{"formula": "amorphous SiO2 surface with 4.1 OH groups per nm²", "case": "band of the bend of CH bonded to two C and Ru (mixed with the C-C stretch of CH bonded to two C and Ru; the 2nd highest in wavenumber of 4 such; 2 modes per cell) at the reacting site before the step O-H* + O-Ru(C5H5)* → (O)2Ru* + CpH (earlier: RuCp2 binds at O-H and loses Cp as CpH), simulation cell of 1.5 nm²", "xc": "PBEsol", "remark": "not checked against measurements; one small patch, and a learned potential made the glass", "infrared intensity (per cell, field normal to the surface) [km/mol]": 1.3}